## tetragonal ordered Hf₀.₅Ti₁.₅P [No. 107]
PBEsol results
remark: without LO-TO splitting
highest phonon wavenumber at q = 0 (without LO–TO splitting): 402 cm-1